{"formula": "Hf2RuAl3", "sg": "P6_3/mmc", "xc": "r²SCAN", "heat of formation [eV atom⁻¹]": -0.66}
{"formula": "KTlCl2", "sg": "P4/mmm", "case": "neutral Cl vacancy, 32-atom cell, from the pure elements", "xc": "SCAN+rVV10", "remark": "doubtful: it includes the strain energy of another functional's geometry", "defect formation enthalpy ΔHf [eV]": 4.11}